Computed values

Q: What does DFT (PBEsol) give for the intermetallic MnCu$_2$Ga (110) surface (space group Fm$\bar{3}$m) (4.1 Å film)?
A: The nearest-neighbor distance averaged over all atoms is 2.521 Å, the film thickness t from the outermost nuclear positions is 2.285 Å and the minimum interatomic distance is 2.511 Å.

Q: What does r2SCAN meta-GGA give for the intermetallic IrRhZnSn (110) surface (space group F$\bar{4}$3m) (8.8 Å film)?
A: The nearest-neighbor distance averaged over all atoms is 2.632 Å, the film thickness t from the outermost nuclear positions is 7.024 Å and the minimum interatomic distance is 2.569 Å.

Task: estimate the r2SCAN meta-GGA result for the intermetallic Pt$_4$Au$_5$ (110) surface (space group I4/mmm) (12.1 Å film).
Answer: nearest-neighbor distance averaged over all atoms 2.808 Å, film thickness t from the outermost nuclear positions 10.44 Å and minimum interatomic distance 2.762 Å

Q: What does r2SCAN meta-GGA give for a (0001)-oriented surface of iron cobalt germanide Fe$_2$Co$_2$Ge (space group R$\bar{3}$m) (12.4 Å film)?
A: The nearest-neighbor distance averaged over all atoms is 2.387 Å, the film thickness t from the outermost nuclear positions is 11.30 Å and the minimum interatomic distance is 2.345 Å.

Q: What does r2SCAN meta-GGA give for the (10-10) surface of FePt5 (space group P-62m) (4.1 Å film)?
A: The nearest-neighbor distance averaged over all atoms is 2.607 Å, the film thickness t from the outermost nuclear positions is 2.578 Å and the minimum interatomic distance is 2.573 Å.

Q: What does HSE06 hybrid DFT give for the (010) surface of CaMg5Se6 (space group C2/m) (11.7 Å film)?
A: The nearest-neighbor distance averaged over all atoms is 2.625 Å, the film thickness t from the outermost nuclear positions is 10.24 Å and the minimum interatomic distance is 2.584 Å.

Q: What does DFT (PBEsol) give for a (010)-oriented surface of cobalt nickel boride CoNiB (space group Fdd2) (4.6 Å film)?
A: The nearest-neighbor distance averaged over all atoms is 1.916 Å, the film thickness t from the outermost nuclear positions is 3.437 Å and the minimum interatomic distance is 1.896 Å.

Task: estimate the DFT (PBEsol) result for a (100)-oriented slab of intermetallic Hf$_2$In$_5$ (about 10 Å thick, with Mg for the outermost In).
Answer: nearest-neighbor distance averaged over all atoms 2.960 Å, vertical distance between the top and bottom atoms 9.478 Å and distance from a substituent to the closest unsubstituted atom of the slab 2.847 Å

Q: What does r2SCAN meta-GGA give for the As1 In5 Sb4 (010) surface (space group Imm2) (11.4 Å film)?
A: The nearest-neighbor distance averaged over all atoms is 2.755 Å, the film thickness t from the outermost nuclear positions is 9.604 Å and the minimum interatomic distance is 2.686 Å.

Task: estimate the r2SCAN meta-GGA result for the (100) surface of AgBiSTe (space group P4/nmm) (9.4 Å film).
Answer: nearest-neighbor distance averaged over all atoms 2.655 Å, film thickness t from the outermost nuclear positions 8.233 Å and minimum interatomic distance 2.523 Å

Q: What does r2SCAN meta-GGA give for the intermetallic La$_4$YSn$_3$ (101) surface (space group I4/mcm) (8.3 Å film)?
A: The nearest-neighbor distance averaged over all atoms is 3.197 Å, the film thickness t from the outermost nuclear positions is 6.783 Å and the minimum interatomic distance is 3.054 Å.

Q: What does HSE06 hybrid DFT give for a (100)-oriented surface of cesium copper gold chloride Cs$_2$CuAuCl$_6$ (space group I4/mmm) (14.2 Å film)?
A: The nearest-neighbor distance averaged over all atoms is 2.529 Å, the film thickness t from the outermost nuclear positions is 14.52 Å and the minimum interatomic distance is 2.126 Å.

Task: estimate the r2SCAN+D3(BJ) result for an isolated sheet of Hf3 Se4 Ta1 Te4 (space group Cm) (1 layer).
Answer: nearest-neighbor distance averaged over all atoms 2.704 Å, vertical distance between the top and bottom atoms 3.676 Å, a 3.782 Å and lattice constant b 13.12 Å

Q: What does r2SCAN meta-GGA give for the intermetallic V$_8$Au (110) surface (space group I4/mmm) (12.5 Å film)?
A: The nearest-neighbor distance averaged over all atoms is 2.544 Å, the film thickness t from the outermost nuclear positions is 10.70 Å and the minimum interatomic distance is 2.444 Å.

Task: estimate the r2SCAN meta-GGA result for a (010)-oriented surface of cesium sodium vanadium oxide Cs$_2$NaVO$_4$ (space group P2$_1$/m) (15.3 Å film).
Answer: nearest-neighbor distance averaged over all atoms 2.110 Å, film thickness t from the outermost nuclear positions 14.48 Å and minimum interatomic distance 1.689 Å

Q: What does DFT (PBEsol) give for a (11$\bar{2}$0)-oriented surface of sodium terbium sulfide NaTbS$_2$ (space group R$\bar{3}$m) (7.9 Å film)?
A: The nearest-neighbor distance averaged over all atoms is 2.653 Å, the film thickness t from the outermost nuclear positions is 5.978 Å and the minimum interatomic distance is 2.585 Å.

Q: What does HSE06 hybrid DFT give for a (110)-oriented surface of cesium manganese bromide Cs$_2$MnBr$_6$ (space group Fm$\bar{3}$m) (11.2 Å film)?
A: The nearest-neighbor distance averaged over all atoms is 2.750 Å, the film thickness t from the outermost nuclear positions is 11.08 Å and the minimum interatomic distance is 2.444 Å.

Q: What does HSE06 hybrid DFT give for the scandium sesquitelluride (010) surface (space group P2$_1$/m) (4.1 Å film)?
A: The nearest-neighbor distance averaged over all atoms is 2.767 Å, the film thickness t from the outermost nuclear positions is 3.349 Å and the minimum interatomic distance is 2.711 Å.

Task: estimate the r2SCAN meta-GGA result for the (100) surface of CaRuRhC2 (space group I-4m2) (3.7 Å film).
Answer: nearest-neighbor distance averaged over all atoms 2.021 Å, film thickness t from the outermost nuclear positions 2.357 Å and minimum interatomic distance 1.872 Å

Q: What does HSE06+D3 give for an isolated sheet of Br1 Ca1 O1 (space group C2/m) (1 layer)?
A: The nearest-neighbor distance averaged over all atoms is 2.248 Å, the vertical distance between the top and bottom atoms is 6.108 Å, the a is 4.417 Å and the lattice constant b is 6.361 Å.

Task: estimate the HSE06 hybrid DFT result for the Br1 I4 Na5 (110) surface (space group I4/mmm) (12.7 Å film).
Answer: nearest-neighbor distance averaged over all atoms 3.093 Å, film thickness t from the outermost nuclear positions 9.905 Å and minimum interatomic distance 2.917 Å

Task: estimate the r2SCAN meta-GGA result for the intermetallic Co$_4$Cu$_3$ (11$\bar{2}$0) surface (space group R$\bar{3}$m) (4.9 Å film).
Answer: nearest-neighbor distance averaged over all atoms 2.366 Å, film thickness t from the outermost nuclear positions 3.646 Å and minimum interatomic distance 2.324 Å

Q: What does DFT (PBEsol) give for a (100)-oriented slab of barium aluminum sulfide (about 8 Å thick (on the ordered crystal's own axes), with Te for the outermost S)?
A: The nearest-neighbor distance averaged over all atoms is 2.491 Å, the vertical distance between the top and bottom atoms is 7.529 Å and the distance from a substituent to the closest unsubstituted atom of the slab is 2.590 Å.

Task: estimate the r2SCAN meta-GGA result for a (100)-oriented surface of tungsten titanium oxide WTiO$_4$ (space group P2$_1$2$_1$2) (9.3 Å film).
Answer: nearest-neighbor distance averaged over all atoms 1.896 Å, film thickness t from the outermost nuclear positions 9.437 Å and minimum interatomic distance 1.827 Å